When BaAu<sub>12</sub>Ga<sub>6</sub> [R-3m, no. 166] is calculated with r²SCAN, the average Bader volume of Ba is 26.4 Å³, the average Bader volume of Au is 21.9 Å³ and the average Bader volume of Ga is 13.2 Å³.
We ran r²SCAN on Nb<sub>2</sub>Au<sub>2</sub>Al [Cmmm, no. 65] and found that its average Bader volume of Nb is 16.3 Å³, its average Bader volume of Au is 21.0 Å³ and its average Bader volume of Al is 11.0 Å³.
We ran r²SCAN on LuHfH4 [P4/mmm] and found that its average Bader volume of Lu is 13.9 Å³, its average Bader volume of Hf is 14.8 Å³ and its average Bader volume of H is 6.9 Å³.
When LaPdAlGe<sub>2</sub> [I-4m2, no. 119] is calculated with r²SCAN, the average Bader volume of La is 22.1 Å³, the average Bader volume of Pd is 20.8 Å³, the average Bader volume of Al is 8.9 Å³ and the average Bader volume of Ge is 23.0 Å³.
We ran r²SCAN on Y3IrO [Cmcm] and found that its average Bader volume of Y is 16.7 Å³, its average Bader volume of Ir is 36.2 Å³ and its average Bader volume of O is 14.5 Å³.
When C<sub>8</sub>H<sub>14</sub>CuO<sub>12</sub> [P2<sub>1</sub>, no. 4] is calculated with r2SCAN+rVV10, the average Bader volume of Cu is 9.5 Å³, the average Bader volume of H is 3.4 Å³, the average Bader volume of C is 6.0 Å³ and the average Bader volume of O is 16.2 Å³.
We ran r²SCAN on Ca2MgGa7 [P-4m2] and found that its average Bader volume of Ca is 15.0 Å³, its average Bader volume of Mg is 6.9 Å³ and its average Bader volume of Ga is 23.6 Å³.
We ran r²SCAN on NH<sub>4</sub>ZrSnF<sub>7</sub> [Pmna, no. 53] and found that its average Bader volume of N is 15.7 Å³, its average Bader volume of H is 2.5 Å³, its average Bader volume of Zr is 9.3 Å³, its average Bader volume of Sn is 24.0 Å³ and its average Bader volume of F is 14.2 Å³.
We ran r2SCAN+rVV10 on C4H6O2S4 [P-1] and found that its average Bader volume of C is 8.8 Å³, its average Bader volume of H is 6.0 Å³, its average Bader volume of O is 17.7 Å³ and its average Bader volume of S is 23.5 Å³.
We ran r2SCAN+rVV10 on K<sub>8</sub>Bi<sub>2</sub>Se [Immm, no. 71] and found that its average Bader volume of K is 26.2 Å³, its average Bader volume of Bi is 78.2 Å³ and its average Bader volume of Se is 61.0 Å³.
We ran r2SCAN+rVV10 on Ba(NH<sub>3</sub>)<sub>2</sub>(BH<sub>4</sub>)<sub>2</sub> [Pnc2, no. 30] and found that its average Bader volume of Ba is 25.9 Å³, its average Bader volume of B is 3.7 Å³, its average Bader volume of N is 19.0 Å³ and its average Bader volume of H is 7.8 Å³.
We ran r²SCAN on Pd<sub>4</sub>Cu [I4/mmm, no. 139] and found that its average Bader volume of Pd is 15.1 Å³ and its average Bader volume of Cu is 10.9 Å³.
When CsMnPO<sub>3</sub>F<sub>3</sub> [C222<sub>1</sub>, no. 20] is calculated with r2SCAN+U, the average Bader volume of Cs is 36.7 Å³, the average Bader volume of Mn is 7.7 Å³, the average Bader volume of P is 2.8 Å³, the average Bader volume of O is 15.4 Å³ and the average Bader volume of F is 15.7 Å³.
When Y<sub>2</sub>Bi<sub>2</sub>O [C2/m, no. 12] is calculated with r2SCAN+rVV10, the average Bader volume of Y is 15.8 Å³, the average Bader volume of Bi is 41.0 Å³ and the average Bader volume of O is 14.0 Å³.
We ran r²SCAN on AlRuO4 [P21/c] and found that its average Bader volume of Al is 3.2 Å³, its average Bader volume of Ru is 9.6 Å³ and its average Bader volume of O is 11.5 Å³.
We ran r2SCAN+U on LuCu<sub>3</sub>Fe<sub>4</sub>O<sub>12</sub> [Im-3, no. 204] and found that its average Bader volume of Lu is 11.7 Å³, its average Bader volume of Cu is 9.2 Å³, its average Bader volume of Fe is 7.2 Å³ and its average Bader volume of O is 10.9 Å³.